First-principles data

Q: What does DFT (LDA) give for antimony-site tin (Sn_{Sb}) (site 6 of 8) in In2Ga3Al3Sb8 (indium gallium aluminum antimonide) (space group P1) (1 out of 16)?
A: The calculated occupied-unoccupied gap is 0.000 eV.

Task: estimate the DFT-HSE06 result for Si7GeSn6 (space group Imm2).
Answer: calculated largest eigenvalue gap in the neighborhood of the Fermi level 0.344 eV and calculated occupied-unoccupied gap 0.344 eV

Q: What does DFT-r2SCAN give for a neutral O interstitial in Ba2TiRuO6 (space group I4/mmm) (30-atom cell)?
A: The near-Fermi-level density of states (DOS, window half-width ≈ 0.4 eV) is 0.174 states/eV per atom, the spin polarization near EF is -97.15 %, the net magnetic moment of the simulation cell (spin only) is 6 Bohr magnetons and the largest local spin magnetic moment μ_spin is 1.276 Bohr magnetons.

Task: estimate the SCAN result for MgZn4S3Te2 (space group R3m).
Answer: hole conductivity effective mass (directional harmonic mean) 0.377 mₑ